Computed values

Calculations on KBa2BiO5 in Immm (-1% biaxial strain in the (010) plane) with r²SCAN yield a maximum first-shell bond length around potassium of 3.267 Å and an out-of-plane strain normal to (010) of 0.846 %.